Simulation summary

| crystal | symmetry | case | functional | result |
|---|---|---|---|---|
| Nd11Cu4In9 | Cmmm | (010) surface | r2SCAN | surface energy 1.16 J/m² |
| (114)-oriented HfZn3Ga3 surface | P4/mmm | - | r2SCAN | work function 4.41 eV |
| Mn3Fe | Pmmm | - | r2SCAN | calculated band gap 0.00 eV |
| Mn4N3 | P4/mmm | - | r2SCAN | net magnetic moment 0.08 μB per atom |